## amorphous In-Ga-Zn-O (In:Ga:Zn = 1:1:4), O atom (bonded to 4 Zn; 3.03 Å from the defect) at interstitial H (charge -1; as H on metal; nearest metals Zn at 1.7 Å, Zn at 1.7 Å, In at 2.8 Å, Ga at 3.0 Å and Zn at 3.4 Å)
r2SCAN results
remark: not checked against measurements; a learned potential made the glass; usually not the lowest form at this charge; without the cell's charged background, about 0.2 eV higher per unit of positive charge; with the core hole its sign may differ
initial-state O 1s binding-energy shift (relative to its element's mean in the defect-free film): 0.17 eV
initial-state O 1s binding-energy shift (relative to the same atom without the defect): 0.08 eV

## dissociation of MoO(H2O)(NH)* into MoO(NH)* and H2O* on Mo/N-terminated β-Mo2N(001)
RPBE//rev-vdW-DF2 results
remark: this method puts whole depositions too far uphill
reaction energy (each species adsorbed separately): 0.05 eV

## ordered Hf0.5Zr0.5O2 in #2, P-on-Hf substitution (P_Hf), ordered compound, μ_i set to the pure elements
rev-vdW-DF2 with HSE06 band edges results
remark: not checked against measurements
formation energy with Fermi level in mid gap: 6.65 eV
most stable charge with Fermi level in mid gap: 1 e

## Si_Ni at the Σ3 (112)[1-10] STGB in CsCl-type NiAl, areal solute density 1/0.80 nm⁻²
RPBE results
remark: not checked against measurements
segregation energy from a substitutional site in bulk NiAl (negative if bound) (most stable site): -0.53 eV

## isolated Ir adatom at the B-type step (triangular microfacet) on Ru(0001)
r²SCAN+rVV10 results
remark: this method missed its lab check on metal adatoms; the slab's magnetism may be an artefact
adsorption energy at the step's foot, from the free atom (negative if bound): -6.877 eV

## germanium (100) surface, 2×1 dimer reconstruction, with one hydrogen atom on each dimer atom, reaction Ge-H* + SiMe3(NMe2) → Ge-SiMe3* + HNMe2 (SiMe3(NMe2) = (dimethylamino)trimethylsilane), in-plane cell area 1.28 nm², pressure of the gas 10 Pa
transition-state theory on rev-vdW-DF2//r²SCAN+rVV10 results
remark: this method missed its lab check on sticking probabilities
Arrhenius activation energy of the reaction from the adsorbed state (250 °C): 0.89 eV
log10 of the rate constant of the reaction from the adsorbed state in s⁻¹ (250 °C): 2.4
log10 of the reverse rate constant in s⁻¹ (250 °C): 2.8
log10 of the reaction probability per collision (250 °C): -11.2

## cubic In2O3, O self-interstitial (O_i), charge -1, spin 1/2, about C1 symmetry, nucleus: In with 7 O at 2.15 to 2.33 Å, 2.15 Å from the atom with the most spin
HSE06 results
remark: this charge is never the stable one; the isotropic part lacks core polarization
isotropic ¹¹⁵In hyperfine coupling a: -171 MHz
axial ¹¹⁵In hyperfine coupling b (A∥ = a + 2b): -3.76 MHz

## Ir in #225, free-standing 1.09 nm thick (110) film, slab of 8 atomic layers, ordered Cl adlayer (9.5 atoms/nm²) on the top surface, 300 K, transport along [001]
PBEsol + non-self-consistent spin-orbit coupling on rescaled r²SCAN geometries results
remark: not checked against measurements; functionals differ widely on its moments; the adsorbed atoms are so close that they probably repel and overlap
ballistic conductance per width (Fermi level shifted by -0.2 eV): 11.2 G₀/nm
ballistic conductance per width (Fermi level shifted by -0.1 eV): 11.2 G₀/nm
ballistic conductance per width (Fermi level shifted by +0.1 eV): 13.7 G₀/nm
ballistic conductance per width (Fermi level shifted by +0.2 eV): 13.6 G₀/nm

## titanium-doped HfO2, antipolar orthorhombic phase (Pbca), dopant concentration 37.5% of cation sites, no applied stress, one SQS realization with cell contents Hf20Ti12O64
r2SCAN results
remark: not checked against measurements
energy relative to the monoclinic phase: 87.3 meV per formula unit

## amorphous SiO2 with 4.1 OH per nm², reaction O-[C4H12NSi]* + Hf(MeCp)2Me(OMe) → O-Hf(MeCp)2(OMe)* + [C4H12NSi]Me (Hf(MeCp)2Me(OMe) = methoxo(methyl)bis(methylcyclopentadienyl)hafnium) at a full inhibitor layer of bis(dimethylamino)dimethylsilane (bound by SiMe2(NMe2)2 + H* → SiC4H12N* + C2H7N; 2.1 per nm²), 1.45 nm² cell, gas at 10 Pa
transition-state theory on HSE06-D3(BJ)//r²SCAN+rVV10 results
remark: not checked against measurements; a higher saddle may lie on the way; an unconfirmed saddle; one patch of a glass that a learned potential made; the slab has a lower form; with estimated vibrations
log10 of the rate constant of the reaction from the adsorbed state in s⁻¹ (250 °C): -16.2

## clean (010)-oriented NiSi surface (Pnma convention, b shorter than a and c), Cl atom (bonded to Mo, and to Si of the surface; one of 2 alike) of intact adsorbed MoOCl4, areal coverage of 0.89 per square nanometer
r²SCAN ΔSCF on r²SCAN+rVV10 geometries results
remark: not checked against measurements; the thin slab distorts; the surface is metastable, as it has a lower form; at best metastable, as a reacted form is lower
core-level Cl 2p3/2 binding-energy shift (relative to Cl bonded to Mo in gaseous MoOCl4, after adding the adsorbate-free surface's work function): -2.07 eV
initial-state part of the Cl 2p3/2 shift (relative to Cl bonded to Mo in gaseous MoOCl4, after adding the adsorbate-free surface's work function): -0.08 eV
final-state (screening) part of the Cl 2p3/2 shift (relative to Cl bonded to Mo in gaseous MoOCl4, after adding the adsorbate-free surface's work function): -1.99 eV

## amorphous In-Ga-Zn-O (In:Ga:Zn = 4:2:3), O atom (of a hydroxyl; neighbours Zn at 1.97 Å (which has 4 O), In at 2.11 Å (5 O); H at 0.967 Å; 0.97 Å from the defect) at interstitial H (charge +1; as a hydroxyl; nearest metals Zn at 2.5 Å, In at 2.6 Å, Ga at 2.6 Å, In at 3.3 Å and Ga at 3.4 Å)
r²SCAN ΔSCF results
remark: a learned potential made the glass; includes a lasting rearrangement of the glass; without the cell's charged background, about 0.2 eV higher per unit of positive charge
core-level O 1s binding-energy shift (relative to its element's mean in the defect-free film): 1.31 eV

## amorphous Al2O3 with 7.2 OH/nm², reaction O-H* + TiCl4 → O-TiCl3* + HCl, 1.11 nm² supercell
HSE06-D3(BJ)//r²SCAN+rVV10 results
remark: r2SCAN+rVV10 missed its lab check on barriers; one patch of a glass that a learned potential made; other bonds change too; the slab has a lower form
activation barrier (from the adsorbed state): 0.43 eV
transition-state energy (relative to the separated reactants): -1.32 eV

## amorphous In-Ga-Zn-O (In:Ga:Zn = 1:1:2), O atom (bonded to 2 In and 2 Ga at 1.85 to 2.23 Å), defect-free quenched configuration #6
r2SCAN results
remark: such values missed their lab check; a learned potential made the glass
quadrupole coupling C_Q of ¹⁷O: -1.19 MHz
field-gradient asymmetry η: 0.88

## (0001)-oriented β-Si3N4 covered by OH and NH species at respective areal densities of 6.0 and 6.0 per nm², etch step (*N)2(*NH)Si(OH) + HF(g) → (*N)(*NH)SiF(OH) + *NH (HF breaking the Si-N back bond (to *N)), 1.50 nm² surface cell
HSE06-D3(BJ)//r²SCAN+rVV10 results
remark: not checked against measurements; the surface is metastable, as it has a lower form
adsorption energy before reaction (negative if bound): -0.47 eV
reaction energy (from the separated reactants to the product): 0.05 eV
reaction energy (from the separated reactants to the product, at the best site found): -0.16 eV

## otherwise H-covered Si(110), reaction PCl3(g) → PCl2* + Cl* (dissociative adsorption) at two bonded surface atoms (bare Si and bare Si), 1.25 nm² cell
RPBE//r²SCAN+rVV10 results
remark: not checked against measurements
adsorption energy before reaction (negative if bound): 0.31 eV
reaction energy (from the separated reactants to the product): -1.84 eV

## the gas-phase dissociative ionization e⁻ + SiFClI → SiClI⁺ + F + 2 e⁻
CCSD(T)//ωB97X-D3(BJ) results
remark: not checked against measurements
thermochemical threshold energy at 0 K: 13.76 eV

## added Mo atom in hydrogenated amorphous silicon carbide with 42% H (SiC:H), lowest-energy site per supercell, averaged over supercells
r2SCAN results
remark: not checked against measurements; the glass is a bond-switching model; inside a band
transition level above valence band (+2/+1): -0.01 eV

## anatase-type TiO2 containing 1 oxygen vacancy and 2 Ti-site Ga for every 24 formula units, lowest-energy configuration found, zero stress
PBEsol results
remark: the same calculation in r2SCAN+rVV10 missed its lab check; these methods wrongly put other TiO2 phases below rutile
energy relative to the rutile phase: -53.5 meV per formula unit

## gaseous As(NEt2)3
PBE0-D3(BJ) results
dipole moment: 0.50 D
HOMO energy: -5.53 eV
calculated HOMO-LUMO gap: 5.31 eV
zero-point energy: 1098.5 kJ/mol
standard entropy at 298 K: 643 J/(mol K)
harmonic wavenumber of the strongest infrared band: 3122 cm-1

## W(110) (clean surface), reaction OctSH → C8H17S* + H* (OctSH = 1-octanethiol), 1.48 nm² supercell
rev-vdW-DF2//r²SCAN+rVV10 results
remark: r2SCAN+rVV10 missed its lab check on barriers; crowded by its periodic images
activation barrier (from the adsorbed state): 0.33 eV
transition-state energy (relative to the separated reactants): -1.93 eV

## gas-phase dissociation ZnCl(OMe) → ZnCl + OCH3
r²SCAN-D4//ωB97X-D3(BJ) results
remark: not checked against measurements
bond dissociation energy at 0 K: 3.27 eV

## t-phase Hf0.5Zr0.5O2 (space group P42/nmc), polar-phase (101) in-plane lattice, ε_∥ = 0%, this phase in its lowest-energy epitaxial orientation, single quasirandom Hf16Zr16O64 supercell
LDA results
remark: not checked against measurements
mean optical permittivity: 5.40

## V3PN in Cmcm
r²SCAN + Boltzmann transport results
remark: this method missed its lab check; the mean free path is too short for Boltzmann transport to be reliable
phonon-limited resistivity at 295 K (along a): 59.9 μΩ cm
phonon-limited resistivity at 295 K (along b): 91.8 μΩ cm
phonon-limited resistivity at 295 K (along c): 50.5 μΩ cm
phonon-limited resistivity at 295 K (averaged over directions): 63.3 μΩ cm

## Si atom dissolved interstitially in amorphous Ta2N, seeded in the largest open-volume sites and relaxed, site-averaged
RPBE on r²SCAN geometries results
remark: not checked against measurements; a learned potential made the glass; the glass settled further at some sites
solution energy (against bulk Si): -0.36 eV

## sulfur on the Al sublattice at the Σ5 (210)[001] symmetric tilt grain boundary in L1₂-ordered Al3Sc, 0.89 solutes per nm² of boundary
PBEsol + Landauer transport results
remark: the same calculation in r2SCAN missed its lab check on pure metals' clean boundaries; may not be converged
specific resistance added to the clean boundary's: 0.2 fΩ m²
specific resistance: 1.68 fΩ m²
mean electron reflection probability: 49.3 %
Landauer conductance per area: 0.2933 ×10¹⁵ S/m²

## adsorption system of H2 on hydroxylated HfO2(-111) (monoclinic phase), 2.3 terminal and 2.3 bridging OH nm^-2, 0.76 intact molecules per nm²
r²SCAN+rVV10 results
remark: not checked against measurements
adsorption energy (negative if bound): -0.20 eV

## β-Ga2O3 in #12, B-on-Ga substitution (B_Ga), tetrahedral Ga site, neutral, B relaxed off the site, 1e20 defects/cm³, axes b < c < a
r²SCAN + T-matrix and Boltzmann transport results
remark: this method missed its lab check
lattice thermal conductivity at 300 K (along a): 12.6 W/(m K)
lattice thermal conductivity at 300 K (along b): 19.8 W/(m K)
lattice thermal conductivity at 300 K (perpendicular to a and b): 15.8 W/(m K)

## Mo vacancy on Al/Mo-terminated A15 Mo3Al(100), bulk-truncated surface, most stable termination
r²SCAN + transition-state theory with r²SCAN vibrations results
remark: this method missed its lab check on pure metals' adatoms; a lower path may exist; may include the magnetism of the slab's underside; uses lower magnetic states in which it wasn't relaxed; this ideal face wouldn't be stable in equilibrium
log10 of the defect's own diffusion coefficient in cm²/s at 300 °C (along the faster of two perpendicular surface axes): -13.8
log10 of the surface mass-transport diffusivity δD in cm³/s at 100 °C (along the faster of two perpendicular surface axes, stoichiometric crystal): -42.5
log10 of the surface mass-transport diffusivity δD in cm³/s at 300 °C (along the faster of two perpendicular surface axes, stoichiometric crystal): -30.8
log10 of the surface mass-transport diffusivity δD in cm³/s at 400 °C (along the faster of two perpendicular surface axes, stoichiometric crystal): -27.5

## W native oxide, modeled as a-WO3 with 4.1 OH/nm², MoO2Cl2 adsorbed on a full inhibitor layer of ethanol (bound by EtOH + OH* → C2H5O* + H2O; 3.4 per nm²), less one molecule per cell,, 1.46 nm² supercell
r²SCAN+rVV10 results
remark: not checked against measurements; one patch of a glass that a learned potential made
molecular adsorption energy (negative if bound): -0.76 eV

## gas-phase dissociation Co(MeCp)(CO) → Co(CO) + MeCp
ωB97M-V//ωB97X-D3(BJ) results
remark: not checked against measurements; spin-contaminated
bond dissociation energy at 0 K: 3.74 eV

## reaction Mo((CH3)3CN)2(N(CH3)2)2* → Mo((CH3)3CN)(N(CH3)2)2* + (CH3)3CN* on Mo(110) precovered with 3.4 C2H5 per nm², surface cell area 1.75 nm²
rev-vdW-DF2 results
Mo-N distance in the transition state (breaking bond): 3.38 Å
magnitude of the transition state's imaginary frequency (rigid slab): 136 cm-1
net Bader charge on the adsorbate in the transition state: -1.72 e
zero-point correction to the forward barrier: -0.04 eV